DFT results

At the GGA-PBEsol level, a substitutional Br impurity at the I site in a sheet of ZnI2 (1 in 24) shows an EA of 3.20 eV.

At the HSEsol level, a neutral Zr vacancy in a sheet of Hf2ZrS6 (36-atom cell) shows an EA of 5.01 eV.